Calculations on Ga2AuLa (space group R-3m) ((0001) biaxial strain, ε = -1.5%) with MS-PBEl yield a theoretical energy gap of 0.0 eV.
With WC, we obtain for Al2BeTe3Se (space group P1) a theoretical energy gap of 1.6 eV.
Calculations on Sn2Mg4BaSi (space group P4/mmm) (same cell size and shape as BaMg4Ge2Si) with DFT-LDA yield a theoretical energy gap of 0.0 eV.
With HSE06+D3, we obtain for Ta2NbSe6H3 (space group Cm) a theoretical energy gap of 2.2 eV.